LiAgAl₂Se₄ (No. 121), Hg_Ag, 1-in-5 replacement | HSE | calculated largest energy gap near the Fermi level: 2.029 eV
Ge₂ZrTiO₆ (No. 160), Al_Ge (site 2 of 2), 1-in-6 replacement | WC (remark: doubtful) | calculated largest energy gap near the Fermi level: 1.040 eV
In2Ga14AsP15 (Pm) | evGW@r2SCAN | calculated largest energy gap near the Fermi level: 1.955 eV | calculated energy gap between occupied and unoccupied states: 1.955 eV
K2WO3S (C2/m), neutral W vacancy, 28-atom cell | LDA | calculated largest energy gap near the Fermi level: 2.586 eV | calculated energy gap between occupied and unoccupied states: 2.586 eV